Relaxed structures from a DFT study of these cases:
- an O vacancy with added 2 F near the interface of amorphous SiO2 on β-Ga2O3(-201)
- an O vacancy near the interface of amorphous SiO2 on β-Ga2O3(-201)

They can include metastable forms and reference structures, such as a clean host or a free molecule. Learned potentials proposed many of the starting structures, and made any amorphous part.

A periodic cell (F2Ga60O155Si33, charge +1, net moment 1 μB), relaxed in r2SCAN:
250
Lattice="10.5862 0 0 0.3246 10.5813 0 0 0 27.0751" pbc="T T T"
Ga 4.116 6.867 0.287
Ga 8.014 0.618 0.38
Ga 10.293 2.915 0.612
Ga 1.776 4.8 0.686
O 9.797 1.141 0.864
O 3.536 5.193 0.865
O 5.839 7.201 0.9
O 8.065 9.426 0.921
O 1.46 3.055 1.116
O 8.97 6.552 1.063
O 2.094 0.368 1.219
Ga 6.391 8.865 1.312
O 10.78 8.898 1.281
O 6.947 1.666 1.419
O 3.057 8.026 1.38
O 4.156 2.422 1.528
O 6.307 4.506 1.473
O 5.159 10.151 1.525
O 9.102 3.878 1.567
O 0.856 6.007 1.694
Ga 0.162 0.095 2.277
Ga 7.472 3.266 2.283
Ga 4.576 4.203 2.261
Ga 6.632 6.147 2.32
Ga 9.055 8.476 2.279
Ga 5.379 1.192 2.402
Ga 2.432 2.113 2.433
Ga 1.496 7.579 2.426
Ga 3.542 9.631 2.397
Ga 9.718 5.486 2.536
O 7.223 8.012 2.98
O 0.792 1.543 3.329
O 1.739 9.349 3.324
O 9.551 10.069 3.276
O 3.523 0.806 3.442
O 5.745 2.889 3.446
O 3.005 3.701 3.387
O 7.977 5.323 3.445
O 5.118 5.73 3.402
O 10.063 7.306 3.422
O 6.401 0.105 3.66
O 8.527 2.302 3.651
O 0.161 4.399 3.722
O 4.562 8.58 3.672
O 2.351 6.559 3.78
Ga 8.072 0.618 4.186
Ga 10.223 2.717 4.195
Ga 1.863 4.852 4.236
Ga 4.065 6.92 4.274
Ga 6.229 9.042 4.274
Ga 1.556 9.455 5.221
Ga 3.43 0.97 5.303
Ga 5.592 3.114 5.274
Ga 7.784 5.262 5.29
Ga 9.954 7.353 5.29
O 7.287 3.582 5.841
O 3.235 9.873 5.831
O 5.112 1.435 5.868
O 9.476 5.68 5.886
O 1.05 7.803 5.852
O 0.056 0.071 5.983
O 6.595 6.459 6.013
O 8.74 8.546 5.987
O 7.902 0.745 6.05
O 2.268 2.182 6.057
O 10.098 2.848 6.06
O 4.437 4.306 6.056
O 1.69 4.957 6.094
O 3.868 7.074 6.113
O 6.035 9.193 6.089
Ga 9.409 10.069 7.036
Ga 6.118 0.389 7.121
Ga 0.7 1.595 7.051
Ga 8.308 2.494 7.059
Ga 2.897 3.718 7.104
Ga 10.516 4.586 7.107
Ga 5.067 5.83 7.1
Ga 2.094 6.711 7.096
Ga 7.222 7.958 7.109
Ga 4.251 8.833 7.118
O 9.514 1.248 8.056
O 1.119 3.35 8.138
O 3.289 5.454 8.115
O 0.548 6.122 8.131
O 5.474 7.585 8.103
O 2.703 8.244 8.118
O 7.639 9.713 8.085
O 4.861 10.392 8.097
O 6.789 1.913 8.154
O 8.96 3.982 8.15
O 1.693 0.518 8.285
O 3.936 2.661 8.341
O 6.116 4.751 8.296
O 8.266 6.857 8.299
O 10.43 8.988 8.257
Ga 3.367 0.999 8.892
Ga 7.79 5.183 8.901
Ga 9.953 7.318 8.851
Ga 1.528 9.429 8.874
Ga 5.613 3.098 8.956
Ga 9.364 1.395 9.885
Ga 0.98 3.47 10.015
Ga 3.158 5.559 9.974
Ga 5.328 7.689 9.966
Ga 7.466 9.874 9.956
O 7.031 8.157 10.444
O 9.187 10.3 10.417
O 4.852 5.996 10.462
O 0.43 1.816 10.558
O 2.666 3.903 10.596
O 5.952 0.435 10.724
O 3.12 1.16 10.714
O 9.842 7.379 10.71
O 4.232 8.942 10.695
O 1.362 9.47 10.719
O 5.608 3.278 10.805
O 7.678 5.259 10.764
O 2.068 6.818 10.761
O 10.399 4.653 10.872
O 8.353 2.405 11.142
Ga 8.013 7.1 11.644
Ga 10.242 9.22 11.643
Ga 0.534 6.226 11.693
Ga 4.656 10.572 11.725
Ga 5.756 4.937 11.808
Ga 2.739 8.371 11.762
Ga 1.49 0.752 11.87
Ga 8.815 4.191 11.906
Ga 6.442 1.906 11.955
Ga 3.547 2.885 12.045
O 6.385 6.502 12.592
O 8.69 8.696 12.562
O 3.019 10.06 12.644
O 10.43 0.216 12.656
O 4.747 1.591 12.719
Ga 9.162 1.482 12.808
O 4.199 4.488 12.849
O 0.737 7.885 12.84
O 1.937 2.343 12.905
O 8.977 5.948 12.931
O 7.54 0.756 13.028
O 1.458 5.182 12.989
O 3.727 7.335 13.033
O 6.92 3.657 13.133
F 5.812 9.345 13.125
O 9.698 3.161 13.28
Ga 0.848 3.579 13.729
Ga 3.097 5.753 13.663
Ga 5.485 7.546 13.813
Ga 7.679 9.602 13.779
Si 8.407 6.494 14.434
O 7.358 7.771 14.523
Si 0.544 7.879 14.48
Si 6.924 3.768 14.815
O 9.764 7.183 15.037
O 0.823 9.374 14.968
O 7.775 5.155 15.123
O 1.667 6.85 15.05
F 7.05 10.496 15.233
O 0.695 4.215 15.43
O 4.774 7.293 15.437
O 7.488 2.396 15.456
O 5.435 3.959 15.478
O 9.078 0.191 15.643
O 3.112 5.13 15.659
Si 1.478 5.495 15.972
Si 0.344 10.402 16.137
O 1.006 1.114 16.316
Si 7.812 1.05 16.365
O 3.157 2.722 16.368
Si 4.12 4.019 16.403
Si 4.762 8.043 16.837
O 3.758 9.335 16.932
O 6.262 8.534 17.24
Si 2.034 1.965 17.276
O 6.661 0.507 17.423
O 0.912 5.961 17.377
O 8.808 1.669 17.547
O 0.397 9.487 17.457
O 4.399 4.484 17.932
O 4.152 7.059 17.988
O 8.053 4.078 18.136
O 2.916 1.022 18.223
Si 6.558 9.77 18.248
O 1.28 2.988 18.285
Si 3.64 10.065 18.392
O 9.049 6.388 18.619
O 6.399 6.041 18.741
Si 10.663 6.246 18.746
Si 8.414 2.629 18.759
Si 4.801 5.83 18.794
Si 7.835 5.398 19.045
Si 0.83 9.171 18.981
O 5.131 9.983 19.045
O 2.4 9.442 19.235
O 7.776 9.365 19.245
O 0.617 7.621 19.346
O 7.088 2.171 19.581
Si 0.561 3.416 19.687
O 0.417 5.023 19.721
O 9.693 2.721 19.754
O 10.376 10.061 19.851
O 4.267 5.843 20.321
Si 8.868 9.731 20.379
O 7.852 4.963 20.605
O 1.353 3.063 21.036
Si 6.931 1.571 21.076
O 8.028 0.412 21.221
O 5.453 0.942 21.276
O 9.05 8.499 21.414
O 3.29 10.3 21.736
Si 4.364 5.578 21.934
Si 7.28 4.364 22
O 7.324 2.751 22.105
Si 4.112 0.842 22.161
O 3.486 2.309 22.193
O 5.713 4.724 22.177
Si 2.283 3.354 22.32
O 2.99 4.808 22.346
O 0.876 8.785 22.564
Si 9.824 8.642 22.827
Si 2.146 9.789 22.826
O 4.5 6.876 22.911
O 8.258 4.961 23.137
O 1.152 0.587 23.317
O 9.293 10.008 23.542
O 4.547 0.526 23.691
O 1.417 3.118 23.704
O 9.336 7.353 23.683
O 3.049 9.208 24.035
Si 8.254 6.218 24.145
O 6.718 6.644 24.282
Si 0.899 1.744 24.387
Si 5.204 7.183 24.369
Si 4.397 9.906 24.638
O 5.509 8.764 24.662
O 9.912 1.634 24.779
Si 8.986 0.272 24.908
O 8.69 5.751 25.624
O 4.26 6.672 25.573
O 7.662 0.752 25.675
O 1.66 1.449 25.815
O 9.91 9.748 25.965
O 4.078 10.488 26.126
O 10.791 7.247 26.308
O 1.796 9.384 26.343
Si 2.251 0.184 26.651
O 0.146 4.653 26.712
Si 0.359 8.795 26.696
Si 9.771 6.045 26.757

A periodic cell (F2Ga60O155Si33, charge +2), relaxed in r2SCAN:
250
Lattice="10.5862 0 0 0.3246 10.5813 0 0 0 27.0751" pbc="T T T"
Ga 4.109 6.863 0.299
Ga 8.008 0.616 0.38
Ga 10.281 2.909 0.615
Ga 1.769 4.79 0.676
O 9.788 1.137 0.866
O 3.526 5.188 0.855
O 5.836 7.193 0.904
O 8.062 9.423 0.922
O 1.441 3.056 1.124
O 8.972 6.543 1.062
O 2.08 0.359 1.221
Ga 6.386 8.863 1.307
O 10.779 8.89 1.283
O 6.949 1.676 1.419
O 3.05 8.02 1.383
O 4.136 2.417 1.508
O 6.306 4.502 1.49
O 5.15 10.142 1.515
O 9.09 3.874 1.575
O 0.856 5.998 1.699
Ga 4.545 4.151 2.234
Ga 0.167 0.1 2.277
Ga 7.475 3.257 2.326
Ga 6.614 6.156 2.342
Ga 9.049 8.484 2.284
Ga 5.344 1.219 2.36
Ga 2.46 2.113 2.411
Ga 1.48 7.585 2.422
Ga 3.537 9.633 2.399
Ga 9.711 5.483 2.539
O 7.214 8.013 2.984
O 0.808 1.541 3.329
O 1.735 9.347 3.326
O 9.551 10.07 3.277
O 3.522 0.788 3.447
O 2.994 3.703 3.403
O 7.965 5.315 3.448
O 5.095 5.709 3.389
O 10.055 7.303 3.421
O 5.798 2.904 3.457
O 6.388 0.121 3.64
O 8.546 2.296 3.663
O 0.147 4.403 3.735
O 4.553 8.572 3.67
O 2.33 6.569 3.791
Ga 8.062 0.614 4.18
Ga 10.246 2.706 4.202
Ga 1.854 4.85 4.237
Ga 4.057 6.912 4.266
Ga 6.213 9.062 4.262
Ga 1.563 9.462 5.217
Ga 3.433 0.977 5.297
Ga 5.607 3.123 5.274
Ga 7.794 5.261 5.297
Ga 9.959 7.356 5.289
O 3.238 9.881 5.839
O 5.115 1.446 5.87
O 7.298 3.588 5.859
O 9.481 5.686 5.895
O 1.056 7.808 5.853
O 0.063 0.074 5.987
O 7.903 0.746 6.049
O 6.601 6.46 6.013
O 8.749 8.549 5.991
O 2.275 2.185 6.064
O 10.107 2.85 6.067
O 4.447 4.309 6.058
O 1.693 4.961 6.098
O 3.871 7.075 6.108
O 6.039 9.201 6.084
Ga 9.416 10.072 7.031
Ga 6.127 0.393 7.114
Ga 0.708 1.597 7.052
Ga 8.319 2.497 7.062
Ga 2.902 3.722 7.1
Ga 10.523 4.588 7.111
Ga 5.074 5.836 7.096
Ga 2.101 6.713 7.094
Ga 7.229 7.962 7.1
Ga 4.258 8.837 7.109
O 9.52 1.248 8.057
O 1.126 3.354 8.142
O 3.299 5.46 8.114
O 0.557 6.126 8.137
O 5.48 7.592 8.098
O 2.712 8.247 8.118
O 7.643 9.716 8.083
O 4.87 10.398 8.1
O 6.798 1.913 8.162
O 8.971 3.982 8.162
O 1.696 0.526 8.296
O 3.941 2.67 8.343
O 6.119 4.76 8.303
O 8.267 6.864 8.306
O 10.435 8.993 8.261
Ga 9.958 7.321 8.846
Ga 3.373 1.008 8.885
Ga 7.798 5.186 8.899
Ga 1.535 9.432 8.87
Ga 5.62 3.103 8.95
Ga 9.373 1.398 9.884
Ga 7.474 9.879 9.949
Ga 0.984 3.475 10.013
Ga 3.168 5.565 9.968
Ga 5.337 7.693 9.956
O 9.19 10.307 10.427
O 4.863 6.002 10.464
O 7.034 8.167 10.452
O 0.435 1.823 10.57
O 2.668 3.914 10.596
O 5.958 0.441 10.73
O 3.137 1.173 10.714
O 9.849 7.382 10.71
O 4.241 8.943 10.695
O 1.369 9.473 10.718
O 5.607 3.28 10.806
O 7.68 5.261 10.768
O 2.081 6.822 10.766
O 10.404 4.659 10.875
O 8.357 2.407 11.145
Ga 8.025 7.103 11.635
Ga 10.251 9.222 11.641
Ga 0.545 6.229 11.691
Ga 4.657 10.569 11.72
Ga 5.77 4.942 11.805
Ga 2.739 8.381 11.76
Ga 1.499 0.755 11.88
Ga 6.457 1.919 11.948
Ga 8.825 4.197 11.907
Ga 3.549 2.898 12.03
O 6.392 6.512 12.596
O 8.698 8.696 12.566
O 3.031 10.064 12.645
O 10.439 0.215 12.661
O 4.755 1.598 12.712
Ga 9.176 1.485 12.8
O 4.208 4.495 12.848
O 0.744 7.887 12.84
O 1.949 2.347 12.907
O 8.978 5.954 12.933
O 7.548 0.758 13.029
O 1.465 5.185 12.99
O 3.729 7.342 13.039
O 6.923 3.663 13.133
F 5.818 9.36 13.139
O 9.704 3.164 13.281
Ga 0.855 3.58 13.73
Ga 3.101 5.754 13.668
Ga 5.487 7.557 13.808
Ga 7.687 9.607 13.775
Si 8.412 6.504 14.433
O 7.361 7.787 14.529
Si 0.551 7.881 14.48
Si 6.926 3.781 14.814
O 9.767 7.192 15.038
O 0.837 9.374 14.97
O 7.771 5.17 15.124
O 1.67 6.849 15.051
F 7.056 10.54 15.231
O 0.698 4.214 15.431
O 4.776 7.296 15.433
O 7.498 2.409 15.455
O 5.437 3.959 15.477
O 9.086 0.195 15.626
O 3.115 5.13 15.658
Si 1.481 5.494 15.973
Si 0.352 10.403 16.132
Si 7.812 1.046 16.33
O 1.006 1.118 16.315
O 3.163 2.72 16.368
Si 4.122 4.019 16.403
Si 4.752 8.042 16.835
O 3.759 9.338 16.93
O 6.26 8.539 17.23
Si 2.036 1.968 17.275
O 6.67 0.486 17.415
O 0.92 5.959 17.38
O 0.384 9.495 17.457
O 8.779 1.641 17.554
O 4.399 4.486 17.932
O 4.154 7.062 17.989
O 8.031 4.063 18.129
O 2.916 1.023 18.224
O 1.278 2.989 18.281
Si 6.554 9.753 18.265
Si 3.629 10.064 18.393
O 9.048 6.368 18.608
O 6.399 6.046 18.733
Si 10.662 6.239 18.746
Si 8.403 2.623 18.764
Si 4.8 5.828 18.796
Si 7.828 5.388 19.039
Si 0.817 9.171 18.979
O 5.126 9.976 19.044
O 2.39 9.437 19.229
O 0.6 7.623 19.342
O 7.774 9.36 19.251
O 7.083 2.142 19.577
O 9.691 2.716 19.741
Si 0.563 3.412 19.686
O 0.416 5.018 19.725
O 10.366 10.063 19.853
O 4.266 5.846 20.321
Si 8.866 9.725 20.393
O 7.841 4.946 20.596
O 1.358 3.048 21.029
Si 6.917 1.56 21.081
O 8.011 0.4 21.234
O 5.433 0.942 21.26
O 9.051 8.487 21.415
O 3.278 10.299 21.732
Si 4.354 5.571 21.933
Si 7.271 4.358 21.997
O 7.311 2.744 22.101
Si 4.101 0.834 22.161
O 3.478 2.302 22.224
O 5.705 4.72 22.175
Si 2.272 3.348 22.326
O 2.98 4.802 22.339
O 0.873 8.779 22.562
Si 9.824 8.63 22.831
Si 2.139 9.785 22.827
O 4.494 6.868 22.915
O 8.251 4.954 23.13
O 1.147 0.582 23.323
O 9.286 9.993 23.544
O 4.566 0.499 23.678
O 1.395 3.117 23.701
O 9.339 7.338 23.681
O 3.048 9.201 24.03
Si 8.253 6.21 24.141
O 6.717 6.643 24.272
Si 0.883 1.741 24.388
Si 5.202 7.174 24.369
Si 4.39 9.902 24.641
O 5.498 8.752 24.687
O 9.895 1.628 24.772
Si 8.978 0.262 24.908
O 8.678 5.746 25.623
O 4.261 6.665 25.578
O 7.65 0.734 25.675
O 1.639 1.45 25.819
O 9.909 9.744 25.967
O 4.068 10.501 26.118
O 10.788 7.241 26.307
O 1.796 9.381 26.341
Si 2.241 0.188 26.653
O 10.719 4.648 26.712
Si 0.359 8.79 26.696
Si 9.765 6.041 26.752

A periodic cell (F2Ga60O155Si33), relaxed in r2SCAN:
250
Lattice="10.5862 0 0 0.3246 10.5813 0 0 0 27.0751" pbc="T T T"
Ga 4.108 6.858 0.303
Ga 8.008 0.596 0.382
Ga 10.278 2.889 0.637
Ga 1.771 4.77 0.677
O 9.798 1.107 0.84
O 3.527 5.175 0.818
O 5.838 7.182 0.894
O 8.062 9.397 0.899
O 8.967 6.525 1.046
O 1.447 3.027 1.093
O 2.079 0.326 1.205
Ga 6.387 8.846 1.326
O 10.773 8.873 1.269
O 6.955 1.647 1.411
O 6.312 4.478 1.448
O 3.043 8.009 1.384
O 4.134 2.386 1.465
O 5.147 10.12 1.513
O 9.086 3.857 1.571
O 0.848 5.979 1.684
Ga 4.573 4.097 2.201
Ga 0.17 0.079 2.278
Ga 5.331 1.219 2.337
Ga 7.457 3.241 2.308
Ga 6.605 6.106 2.315
Ga 9.046 8.463 2.278
Ga 2.49 2.101 2.389
Ga 1.486 7.552 2.428
Ga 3.538 9.615 2.412
Ga 9.707 5.459 2.531
O 7.218 7.994 2.974
O 0.809 1.53 3.302
O 1.721 9.322 3.325
O 9.543 10.055 3.263
O 3.502 0.749 3.445
O 2.992 3.687 3.38
O 7.968 5.304 3.443
O 5.092 5.685 3.367
O 10.056 7.284 3.411
O 5.798 2.877 3.451
O 6.385 0.096 3.628
O 8.549 2.274 3.652
O 0.146 4.378 3.727
O 4.556 8.542 3.665
O 2.335 6.542 3.783
Ga 8.05 0.603 4.174
Ga 10.245 2.68 4.197
Ga 1.859 4.823 4.221
Ga 4.063 6.875 4.253
Ga 6.214 9.042 4.255
Ga 1.553 9.429 5.222
Ga 3.422 0.938 5.289
Ga 5.613 3.076 5.261
Ga 7.795 5.214 5.289
Ga 9.955 7.324 5.28
O 1.048 7.774 5.849
O 3.232 9.839 5.835
O 5.106 1.401 5.859
O 7.3 3.545 5.865
O 9.482 5.653 5.884
O 0.055 0.044 5.992
O 7.898 0.711 6.049
O 6.603 6.413 6.008
O 8.744 8.515 5.981
O 2.263 2.144 6.057
O 10.103 2.812 6.065
O 4.453 4.266 6.05
O 1.695 4.923 6.084
O 3.874 7.035 6.096
O 6.034 9.159 6.075
Ga 9.407 10.049 7.041
Ga 6.114 0.357 7.108
Ga 0.692 1.566 7.071
Ga 8.314 2.454 7.09
Ga 2.906 3.679 7.081
Ga 10.524 4.548 7.096
Ga 5.075 5.786 7.085
Ga 2.104 6.672 7.075
Ga 7.226 7.918 7.085
Ga 4.255 8.795 7.101
O 9.505 1.214 8.1
O 1.126 3.314 8.13
O 8.972 3.959 8.147
O 3.3 5.421 8.1
O 0.564 6.08 8.124
O 5.479 7.546 8.085
O 2.712 8.2 8.107
O 7.633 9.664 8.07
O 4.871 10.35 8.097
O 6.77 1.872 8.152
O 10.434 8.945 8.233
O 1.705 0.482 8.28
O 3.938 2.632 8.325
O 6.115 4.72 8.313
O 8.265 6.817 8.292
Ga 9.96 7.276 8.816
Ga 1.531 9.39 8.845
Ga 3.378 0.969 8.872
Ga 7.796 5.141 8.902
Ga 5.609 3.064 8.961
Ga 5.327 7.646 9.941
Ga 7.482 9.785 9.935
Ga 9.34 1.351 9.982
Ga 0.986 3.413 10.004
Ga 3.155 5.526 9.953
O 7.035 8.073 10.44
O 9.192 10.218 10.39
O 4.847 5.964 10.468
O 0.446 1.762 10.55
O 2.661 3.879 10.585
O 3.179 1.16 10.696
O 9.848 7.314 10.678
O 4.265 8.899 10.699
O 1.371 9.42 10.681
O 6.016 0.317 10.804
O 5.534 3.22 10.818
O 7.67 5.2 10.777
O 2.076 6.773 10.771
O 10.379 4.57 10.875
O 8.189 2.407 11.004
Ga 8.037 7.004 11.61
Ga 10.254 9.186 11.604
Ga 0.512 6.173 11.657
Ga 2.743 8.371 11.744
Ga 4.649 10.543 11.735
Ga 5.772 4.896 11.777
Ga 1.507 0.705 11.864
Ga 6.553 1.804 11.941
Ga 8.804 4.009 11.877
Ga 3.636 2.811 11.96
O 8.7 8.614 12.518
O 10.447 0.14 12.61
O 6.405 6.442 12.632
O 3.037 10.031 12.638
O 4.842 1.539 12.727
O 4.226 4.426 12.839
O 0.757 7.862 12.81
O 2.002 2.295 12.876
O 1.442 5.132 12.946
O 9.024 5.909 12.923
O 3.739 7.296 13.018
O 6.975 3.649 13.136
O 7.608 0.688 13.222
O 9.716 3.026 13.252
F 5.81 9.35 13.304
Ga 3.091 5.694 13.543
Ga 9.347 1.236 13.56
Ga 0.867 3.509 13.649
Ga 7.684 9.495 13.719
Ga 5.467 7.488 13.812
Si 8.478 6.497 14.399
Si 0.618 7.872 14.444
O 7.382 7.751 14.538
Si 6.949 3.84 14.783
O 1.689 6.777 14.978
O 9.803 7.246 15.01
O 1.016 9.325 14.981
O 7.89 5.149 15.132
O 9.758 0.847 15.301
O 0.754 4.122 15.374
O 7.326 2.393 15.476
O 5.508 4.16 15.469
O 4.762 7.356 15.456
F 7.928 10.303 15.64
O 3.134 5.109 15.666
Si 1.5 5.428 15.898
Si 0.649 10.548 15.996
O 1.491 1.019 16.402
Si 4.216 4.116 16.418
Si 7.487 1.144 16.479
O 3.439 2.715 16.461
Si 4.751 8.118 16.836
O 3.777 9.433 16.965
O 6.26 8.611 17.225
O 0.886 5.918 17.278
O 10.85 9.726 17.344
O 6.233 0.635 17.391
Si 2.325 1.991 17.384
O 8.616 1.506 17.571
O 4.459 4.582 17.951
O 4.164 7.15 18.013
O 7.954 4.016 18.089
O 1.446 3.026 18.285
Si 6.446 9.827 18.276
O 3.149 1.109 18.445
O 9.025 6.312 18.526
Si 3.632 10.093 18.46
Si 10.643 6.258 18.625
Si 8.383 2.598 18.746
Si 4.809 5.922 18.819
O 6.415 6.1 18.8
Si 0.721 9.276 18.825
Si 7.816 5.354 19.009
O 0.51 7.707 19.11
O 2.281 9.533 19.142
O 7.758 9.549 19.181
O 5.078 9.834 19.174
O 7.099 2.155 19.627
O 9.757 2.731 19.573
Si 0.614 3.467 19.62
O 0.447 5.076 19.643
O 10.328 10.118 19.799
O 4.23 5.92 20.326
Si 8.845 9.787 20.361
O 7.893 4.884 20.559
O 1.278 3.132 21.036
Si 6.922 1.567 21.126
O 8.041 0.434 21.27
O 5.458 0.908 21.296
O 9.025 8.522 21.357
O 3.282 10.267 21.683
Si 4.353 5.597 21.924
O 3.451 2.302 22.042
Si 7.281 4.368 21.977
Si 4.072 0.834 22.122
O 7.296 2.758 22.14
O 5.719 4.751 22.101
Si 2.27 3.353 22.291
O 2.998 4.796 22.333
O 0.857 8.778 22.498
Si 9.807 8.645 22.781
Si 2.13 9.773 22.78
O 4.49 6.875 22.91
O 8.251 4.981 23.102
O 1.149 0.584 23.249
O 9.291 9.998 23.52
O 9.329 7.349 23.622
O 4.433 0.586 23.68
O 1.45 3.086 23.69
O 3.023 9.196 23.994
Si 8.253 6.228 24.128
O 6.718 6.658 24.261
Si 0.918 1.707 24.367
Si 5.21 7.217 24.354
O 5.521 8.811 24.53
Si 4.366 9.91 24.603
O 9.932 1.602 24.751
Si 8.998 0.246 24.903
O 8.698 5.756 25.593
O 4.276 6.755 25.573
O 7.677 0.731 25.663
O 1.691 1.392 25.772
O 9.92 9.706 25.932
O 4.082 10.423 26.113
O 10.793 7.218 26.291
O 1.798 9.347 26.323
Si 2.26 0.14 26.651
O 10.714 4.627 26.699
Si 0.363 8.764 26.692
Si 9.772 6.02 26.751
